formula; space group; case; method; remark; result
Rh(PF₃)₂* dissociation into Rh(PF₃)* and PF₃* on the Al/Rh-terminated RhAl(110) surface; -; -; harmonic transition-state theory on RPBE//rev-vdW-DF2; an earlier saddle may be higher; "log10 kf(200 °C) in s⁻¹ 3.8; log10 kf(300 °C) in s⁻¹ 5.3; log10 kf(400 °C) in s⁻¹ 6.3; log10 of the reverse rate constant in s⁻¹ at 300 °C, per site at unit coverages 5.1"
amorphous InGaZnO₄ generated with a cooling rate of 270 K/ps; -; "O atom (bonded to 1 Ga and 3 Zn; 3.07 Å from the defect) at an O vacancy (charge +2; the missing O was bonded to 1 In, 1 Ga and 2 Zn; nearest metals In at 2.2 Å, Ga at 2.4 Å, Zn at 2.4 Å, Zn at 2.5 Å and In at 3.6 Å)"; LAK on r2SCAN geometries; "such values missed their lab check; a learned potential made the glass; the sign means little, as η is near 1"; ¹⁷O quadrupole coupling constant (C_Q) -2.85 MHz
CH3 adsorbed on Si-terminated IrSi(011) (axes b < a < c); -; -; rev-vdW-DF2; -; "adsorption-induced change in zero-point energy 0.16 eV; net adsorbate charge (Bader partitioning of the electron density) -0.63 e; work function shift on adsorption at 1 adsorbate per 1.57 nm² -0.08 eV; largest harmonic frequency of the adsorbed species 3020 1/cm"
In-Ga-Zn oxide (amorphous, 1:3:6 metal atomic ratio); -; "Zn atom (bonded to 4 O; to 5 O without the defect; 3.75 Å from the defect) at interstitial H (charge -1; as H on metal; nearest metals Zn at 1.7 Å, In at 1.9 Å, Zn at 2.8 Å, Zn at 2.9 Å and Zn at 3.2 Å)"; LAK on r2SCAN geometries; "such values missed their lab check; a learned potential made the glass; usually not the lowest form at this charge"; ⁶⁷Zn NMR quadrupolar coupling parameter C_Q -17.3 MHz
cubic ZnTe; F4̄3m; H interstitial at the (111) ISF, charge state +1; PBEsol on r2SCAN geometries; not checked against measurements; minimum segregation energy over sites in the planar fault, for the side of the polar fault on which the defect has the lower energy, negative if bound to the fault -0.017 eV
the aqueous cleavage of the Si-O bond of Si(CH=CH2)(OH)2-OSiH3 (a cluster model of a low-k film or a silane's monolayer) by OH⁻; -; 3 further explicit waters, etchant at 1 mol/L, associative path; ωB97M-V/SMD//B3LYP-D4; this method missed its lab check; "Δ‡G at 25 °C (greatest increase from the reactants or any preceding local minimum) 54.0 kJ mol⁻¹; log10 of the pseudo-first-order Eyring rate constant per bond in s⁻¹ at 25 °C and 1 mol/L etchant 3.3; log10 k_Eyring (second order, per bond, k in L mol⁻¹ s⁻¹, dilute limit, 25 °C) 5.2"
NH₃-induced rupture of the Zn–O bond of Zn(OH)(H₂O)₂–OZn(OH)(H₂O)₂ in aqueous medium (cluster representing an oxide of In, Ga, Zn or Sn, like IGZO or ITO); -; microsolvated by 3 extra waters, 1 mol/L etchant, metal binds the entering ligand first; r2SCAN-D4/SMD//B3LYP-D4; "this method missed its lab check; the change with temperature is unreliable; the metal has fewer neighbors than in many solids, so may react far more easily than its film; the metal may hold too few waters; ωB97M-V's barriers on metals are below measured ones; forms with a further bridge, which can be much lower, were left out"; log10 of the pseudo-first-order Eyring rate constant per bond in s⁻¹ at 80 °C and 1 mol/L etchant 7.6
adsorbed WF₆ on 4H-SiC(0001):H with every surface Si site bearing one H; -; adsorbed as the whole molecule, 1.02 per square nanometre; HSE06-D3//r2SCAN+rVV10; not checked against measurements; E_slab+ads − E_slab − E_ads,free -0.32 eV
slab model of the orthorhombic Pca21 Hf₀.₅Zr₀.₅O₂ (111) surface (free-standing, 8 cation layers); -; 4 H₂O adsorbed for every 45 Å² of each face, alternately stacked Hf and Zr planes, polar direction parallel to c; LDA on r2SCAN+rVV10 geometries; "not checked against measurements; some molecules are loosely bound and turn easily; sensitive to the arrangement of H"; E_vac at the face with positive polarisation charge referenced to E_vac at the face with negative polarisation charge -4.06 eV
polar orthorhombic (Pca21) Hf₀.₅Zr₀.₅O₂ with Pb on 9.38% of the cation sites and compensating vacancies on 4.69% of the O sites; -; stress-free, one Zr₁₅Hf₁₄Pb₃O₆₁ SQS, homogeneous ferroelectric reversal, oxygen shifting across the cation planes via the Pbcm phase; r²SCAN; not checked against measurements; "switching barrier Eb 127.8 meV per formula unit; end-point energy difference of the switching path (final minus initial) at fixed dopant arrangement 2.6 meV per formula unit; spontaneous polarization Ps (half the switched charge along c) 63.8 μC cm⁻²"
F-covered W(110) (0.9 F atoms per nm² on the terrace); -; etch step *WF2 + *F → WF3(g) (the W is an adatom, and takes F from the terrace), 1.13 nm² supercell; RPBE//r2SCAN+rVV10; "not checked against measurements; a higher saddle may lie on the way; the open-shell product is less sure"; largest cumulative energy rise from any state to a later one on the reaction and desorption pathway 4.17 eV
conversion of the ring substituent C(C)(CH₂) to C(C)(CH) in adsorbed cyclo[C(C(C)(CH₂))CHCHCCHCH], with release of H* onto Ru(101̄1); -; -; RPBE//rev-vdW-DF2; not checked against measurements; surface reaction energy ΔE, each adsorbate in its own cell 0.04 eV
loss of one Cl atom from adsorbed CoCl₂ to the Co(0001) surface, leaving CoCl* and Cl*; -; -; optB88-vdW//rev-vdW-DF2; "the same calculation in rev-vdW-DF2 missed its lab check; it probably has a faster way to split"; "Ea from the adsorbed reactant 0.25 eV; apparent activation energy relative to the gas-phase reactant -3.06 eV"
aqueous conversion of [Zn(NO3)(OH)(H2O)3] (distorted octahedral, singlet, ligand bound by 2 O) to [Zn(NO3)(OH)(H2O)4] (octahedral, singlet, ligand bound by 1 O); -; "balanced by liquid water; ligand, in any protonation state: nitrate"; ωB97M-V/SMD//B3LYP-D4 with no outer waters; not checked against measurements; change in standard Gibbs free energy at 25 °C 8.7 kJ mol⁻¹
hexagonal CdS; P6₃mc; Sc substituting for Cd at the I2 intrinsic stacking fault on (0001), charge state +1; r²SCAN; not checked against measurements; "dopant segregation energy at the site closest to the fault plane, taken from the side of the polar fault with the lower dopant energy, negative values meaning segregation is favored 0.066 eV; dopant segregation energy at the most favorable site near the fault, taken from the side of the polar fault with the lower dopant energy, negative values meaning segregation is favored 0.022 eV"
dissociative electron attachment to gas-phase CuCl(NH₂) yielding Cl⁻ and Cu(NH₂); -; -; PBE0-D3(BJ)//ωB97X-D3(BJ); "not checked against measurements; the double hybrid and the other functionals disagree"; thermodynamic threshold energy at 0 K 0.13 eV